r²SCAN gives the (010) surface of ScTi2N3 in Immm (8.6 Å film) a surface energy of 1.39 J/m2.
PET-OMat-S (machine-learned potential) predicts that a (010)-oriented surface of ZnVO3 in Cmcm (20.3 Å thick layer) has a surface energy of 0.66 J/m2.
HSE06 gives a (110)-oriented surface of VMo3 in Fm-3m (8.7 Å thick layer) (remark: doubtful: it includes the strain energy of another functional's geometry) a surface energy of 3.23 J/m2.
PBEsol predicts that a (010)-oriented surface of Ru3Pt2Ni in Cm (4.1 Å thick layer) has a surface energy of 2.95 J/m2.
PBEsol predicts that a (001)-oriented surface of Cs4RuO4 in I4/m (11.8 Å thick layer) (remark: not the ground state) has a surface energy of 0.19 J/m2.
mBEEF gives a (11-20)-oriented surface of HfZrCS in R3m (10.1 Å thick layer) (remark: doubtful: it includes the strain energy of another functional's geometry) a surface energy of 2.20 J/m2.
r2SCAN+rVV10 predicts that a (10-10)-oriented surface of NiSn in P6/mmm (10.6 Å thick layer) (remark: doubtful: it includes the strain energy of another functional's geometry) has a surface energy of 1.40 J/m2.
PBEsol predicts that a (010)-oriented surface of Sr2Sc2O5 in C2/m (4.1 Å thick layer) has a surface energy of 0.98 J/m2.
PBEsol predicts that a (100)-oriented surface of BaAgSi in Immm (8.9 Å thick layer) has a surface energy of 0.81 J/m2.
MACE-MPA-0 (machine-learned potential) gives the (11-20) surface of ScTaN2 in P63/mmc (4.6 Å film) a surface energy of 2.41 J/m2.
In the lab, W (Im-3m) shows a mean surface energy of 2.9 J/m² (crystal-vapor). r²SCAN predicts that a (110)-oriented surface of A15 wolfram (4.4 Å thick layer) has a surface energy of 3.76 J/m2.
HISS predicts that a (100)-oriented surface of CaZn3Ga in I4mm (6.3 Å thick layer) (remark: doubtful: it includes the strain energy of another functional's geometry) has a surface energy of 1.01 J/m2.
r2SCAN+SOC predicts that a (11-20)-oriented surface of Ti2InN in R3m (6.1 Å thick layer) (remark: doubtful: it includes the strain energy of another functional's geometry) has a surface energy of 1.85 J/m2.
HSE06 gives a (001)-oriented surface of VNiGe in P21/m (20.1 Å thick layer) (remark: doubtful: it includes the strain energy of another functional's geometry) a surface energy of 3.10 J/m2.
r²SCAN gives a (010)-oriented surface of Sc2GaTe in Cmcm (11.0 Å thick layer) a surface energy of 0.18 J/m2.
MACE-MPA-0 (machine-learned potential) gives a (100)-oriented surface of PdGeBi in C2/m (4.4 Å thick layer) a surface energy of 0.36 J/m2.